{"compound": "ZnPdNiIn", "space_group": "F-43m, No. 216", "method": "LAK", "density of states within about 0.2 eV of the Fermi energy [states/eV per atom]": 0.473, "mean Fermi velocity ⟨vF⟩ [10⁵ m/s]": 7.536}
{"compound": "Mg7Sn", "space_group": "Fm-3m, No. 225", "method": "r²SCAN+D3(BJ)+SOC", "remark": "doubtful: the k-mesh, or the interpolation on it, may be too coarse", "density of states within about 0.2 eV of the Fermi energy [states/eV per atom]": 0.431}
{"compound": "TiTaAlC", "space_group": "P63mc", "method": "DFT-PBEsol", "density of states within about 0.2 eV of the Fermi energy [states/eV per atom]": 0.336}
{"compound": "ordered CdS0.75Se0.25", "space_group": "I4/mmm, No. 139", "method": "AM05", "density of states within about 0.2 eV of the Fermi energy [states/eV per atom]": 0.197}
{"compound": "MnFeB2", "space_group": "Amm2", "system": "+1.5% biaxial strain in the (001) plane", "method": "AM05", "density of states within about 0.2 eV of the Fermi energy [states/eV per atom]": 0.574, "mean Fermi velocity ⟨vF⟩ [10⁵ m/s]": 2.825, "spin polarisation of the electronic states near the Fermi level [%]": -37.12, "maximum spin magnetic moment on a single atom [μ_B]": 1.657, "E_strained − E_unstrained [meV/atom]": 6.024, "mean in-plane normal stress in the tension-positive convention [GPa]": 8.060}
{"compound": "ZrSi2", "space_group": "Cmcm", "system": "-1.5% uniaxial strain along [100]", "method": "DFT-r2SCAN", "density of states within about 0.2 eV of the Fermi energy [states/eV per atom]": 0.224, "E_strained − E_unstrained [meV/atom]": 2.530, "applied uniaxial stress (σ > 0 for tension) [GPa]": -3.212}
{"compound": "ordered PtSi0.75Ge0.25", "space_group": "Pm, No. 6", "method": "vdW-DF-cx", "density of states within about 0.2 eV of the Fermi energy [states/eV per atom]": 0.240}
{"compound": "V4SnB2Se", "space_group": "P-6m2", "method": "LDA+U", "density of states within about 0.2 eV of the Fermi energy [states/eV per atom]": 0.562}
{"compound": "Y4AsBiSb2", "space_group": "Cmmm, No. 65", "system": "under biaxial strain of -3.6% in the (001) plane", "method": "DFT-r2SCAN", "density of states within about 0.2 eV of the Fermi energy [states/eV per atom]": 0.123, "E_strained − E_unstrained [meV/atom]": 33.70, "mean in-plane normal stress in the tension-positive convention [GPa]": -5.419}
{"compound": "Sc2NbZn", "space_group": "P4/mmm", "method": "TASK", "density of states within about 0.2 eV of the Fermi energy [states/eV per atom]": 0.677, "mean Fermi velocity ⟨vF⟩ [10⁵ m/s]": 3.765}
{"compound": "Ta6BSi2", "space_group": "P-62m, No. 189", "method": "DFT-r2SCAN", "density of states within about 0.2 eV of the Fermi energy [states/eV per atom]": 0.957}
{"compound": "Fe7Al2", "space_group": "P-3m1, No. 164", "system": "at 3 GPa", "method": "PBEsol+SOC", "density of states within about 0.2 eV of the Fermi energy [states/eV per atom]": 0.825, "maximum spin magnetic moment on a single atom [μ_B]": 2.354, "highest atom-resolved orbital moment mL in absolute value [μ_B]": 0.070}